Simulation summary

Formula & Symmetry & System & Theory & Remark & Result \\
\hline
Y2Ni2In & P4/mbm & r2SCAN structure & r2SCAN+SOC & - & ballistic conductance per unit area across the (001) plane 0.503 ×10¹⁵ S/m²; ballistic conductance per unit area across the (100) plane 0.394 ×10¹⁵ S/m²; ballistic conductance per unit area across the (110) plane 0.434 ×10¹⁵ S/m²; ballistic conductance per unit area across the (101) plane 0.515 ×10¹⁵ S/m²; ballistic conductance per unit area across the (111) plane 0.526 ×10¹⁵ S/m² \\
SrPdGe3 & I4mm & r2SCAN structure & PBEsol & - & ballistic conductance per unit area across the (001) plane 0.388 ×10¹⁵ S/m²; ballistic conductance per unit area across the (100) plane 0.525 ×10¹⁵ S/m²; ballistic conductance per unit area across the (110) plane 0.526 ×10¹⁵ S/m²; ballistic conductance per unit area across the (101) plane 0.513 ×10¹⁵ S/m²; ballistic conductance per unit area across the (111) plane 0.518 ×10¹⁵ S/m² \\
orthorhombic PdSn & - & r2SCAN structure, axes b < a < c & r2SCAN & - & ballistic conductance per unit area across the (001) plane 0.370 ×10¹⁵ S/m²; ballistic conductance per unit area across the (100) plane 0.451 ×10¹⁵ S/m²; ballistic conductance per unit area across the (010) plane 0.452 ×10¹⁵ S/m²; ballistic conductance per unit area across the (110) plane 0.474 ×10¹⁵ S/m²; ballistic conductance per unit area across the (101) plane 0.455 ×10¹⁵ S/m²; ballistic conductance per unit area across the (011) plane 0.442 ×10¹⁵ S/m² \\
VCoB₃ & #63 & r2SCAN structure, axes c < a < b & PBEsol & - & ballistic conductance per unit area across the (111) plane 0.609 ×10¹⁵ S/m² \\
CsCl-type LiAg & Pm-3m & - & r2SCAN+SOC & not checked against measurements & ballistic conductance per unit area across the (001) plane 0.758 ×10¹⁵ S/m²; ballistic conductance per unit area across the (110) plane 0.733 ×10¹⁵ S/m²; ballistic conductance per unit area across the (111) plane 0.793 ×10¹⁵ S/m²; direction-averaged specific Sharvin conductance 0.760 ×10¹⁵ S/m² \\
TiBe12 & I4/mmm & r2SCAN structure & HSE06 & - & ballistic conductance per unit area across the (001) plane 0.778 ×10¹⁵ S/m²; ballistic conductance per unit area across the (100) plane 0.477 ×10¹⁵ S/m²; ballistic conductance per unit area across the (110) plane 0.506 ×10¹⁵ S/m²; ballistic conductance per unit area across the (101) plane 0.725 ×10¹⁵ S/m²; ballistic conductance per unit area across the (111) plane 0.692 ×10¹⁵ S/m² \\
MgZn2-type KPb₂ & - & r2SCAN structure & PBEsol & - & ballistic conductance per unit area across the (0001) plane 0.302 ×10¹⁵ S/m²; ballistic conductance per unit area across the (101̄0) plane 0.314 ×10¹⁵ S/m²; ballistic conductance per unit area across the (112̄0) plane 0.334 ×10¹⁵ S/m²; ballistic conductance per unit area across the (101̄1) plane 0.336 ×10¹⁵ S/m² \\
Ni₂Zn₃Si & #227 & r2SCAN structure & PBEsol & - & ballistic conductance per unit area across the (001) plane 0.581 ×10¹⁵ S/m²; ballistic conductance per unit area across the (110) plane 0.592 ×10¹⁵ S/m²; ballistic conductance per unit area across the (111) plane 0.583 ×10¹⁵ S/m² \\